DFT results

monoclinic hafnium oxide (P21/c), pair made of hafnium-site tin and hafnium-site magnesium, charge -1, spin 1/2, about C1 symmetry, nucleus: O with 3 Hf at 2.03 to 2.16 Å, 2.81 Å from the atom with the most spin; r²SCAN on HSE06 geometries (remark: this charge is never the stable one; in a test radical the isotropic part was over 25% off the all-electron value); isotropic part of the ¹⁷O hyperfine tensor: -9.43 MHz; anisotropic part b of the ¹⁷O hyperfine interaction (A∥ = a_iso + 2b): -8.68 MHz
HZO (Pc), pair made of zirconium-site aluminum and zirconium-site aluminum, polar orthorhombic phase, Hf and Zr in alternate (001) planes, charge -1, spin 1/2, about C1 symmetry, nucleus: O with 1 Al at 1.87 Å and 1 Hf at 2.21 Å, with the most spin; PBEsol on HSE06 geometries (remark: this charge is never the stable one); isotropic part of the ¹⁷O hyperfine tensor: -29.0 MHz; anisotropic part b of the ¹⁷O hyperfine interaction (A∥ = a_iso + 2b): -93.9 MHz; ¹⁷O NQCC: -9.44 MHz; spin density integrated over the atom's Voronoi cell: 0.615 electrons